First-principles data

1. pristine TiN(100), C atom (bonded to 3 H and Si; one of 3 alike) of intact adsorbed trimethyl(pyrrolidino)silane, coverage 0.86 per nm²: r2SCAN ΔSCF on r2SCAN+rVV10 geometries (remark: not checked against measurements) initial-state part of the C 1s shift (relative to C bonded to 3 H and Si in gaseous SiMe3(NC4H8), after adding the adsorbate-free surface's work function) 0.88 eV